W solute at the Σ5(310)[001] STGB in fcc Ir, solute on the Ir site 2.9 Å away from the interface plane, boundary area of 0.94 nm² per solute atom by r²SCAN (remark: this method missed its lab check) -> solute segregation energy, referenced to a substitutional site in bulk Ir (negative values favour segregation) 0.10 eV